Calculated properties

Within HSE06 hybrid DFT, Mg2GeSe4 (101) in I-42m, tetragonal (10.5 Å film) is found to have a surface energy per unit area of 0.3 J/m².
Within r2SCAN meta-GGA, MnCuSrGe2 (100) in I-4m2, tetragonal (6.3 Å film) (remark: doubtful) is found to have a spin polarization around the Fermi energy of 8.74 %.
Al2NiTb (001) in Cmcm, orthorhombic (3.4 Å film) was studied in DFT (PBEsol), where its WF equals 3.9 eV.
A sheet of MnNiSTe in R3m (1 layer) was studied in r²SCAN+rVV10 (remark: doubtful), where its density of states within about 0.2 eV of the Fermi energy equals 0.385 states/eV per atom, its spin polarization around the Fermi energy equals 53.65 % and its largest atomic spin magnetic moment equals 4.075 μB.
Within AM05, a neutral B interstitial (B_i) in MgLa2CBi in P4/mmm, tetragonal (40-atom cell) is found to have a density of states within about 0.4 eV of the Fermi energy of 0.473 states/eV per atom.
A neutral Cu vacancy in Co4NiCu in P-6 (36-atom cell, from the pure elements) was studied in DFT (PBEsol), where its defect formation enthalpy ΔHf equals 1.5 eV.
A neutral V vacancy in Sc2TiVO6 in R3 (40-atom cell) was studied in AM05 (remark: not the ground state), where its total spin magnetic moment of the cell equals 7 μB and its largest atomic spin magnetic moment equals 1.878 μB.
Within vdW-DF3-opt2, a neutral Te interstitial (Te_i) in AuLaSTe in Pbcm, orthorhombic (32-atom cell, from the pure elements) (remark: doubtful: it includes the strain energy of another functional's geometry) is found to have a defect formation enthalpy ΔHf of 1.9 eV.